DFT results

PBEsol ΔSCF on r2SCAN+rVV10 geometries run on clean Ir(111), surface Ir atom (bonded to 9 Ir, and to O of the adsorbate; 0.1 Å above the adsorbate-free surface's top heavy atom; one of 3 alike) beside reacted N2O (split into N2 (on Ir) and O (on Ir)), 0.98 nm⁻² coverage (remark: other products may be lower) finished: Ir 4f7/2 core-level binding energy relative to EF (calibrated against one experimental peak) = 60.58 eV, Ir 4f7/2 binding energy shift relative to the substrate peak = -0.23 eV